Simulation summary

Within r²SCAN+rVV10, the etch step (*Si)2(*SiH)SnH + F2(g) → (*Si)(*SiH)SnHF + *SiF (F2 breaking the Sn-Si back bond; Sn in place of the reacting Si atom) on Si(100)(2×1) with two H atoms per dimer (one on each Si) (A_cell = 1.18 nm²) is found to have a r(Sn–F) (newly formed bond, product) of 2.00 angstrom and a r(Si–F) (newly formed bond, product) of 1.65 angstrom.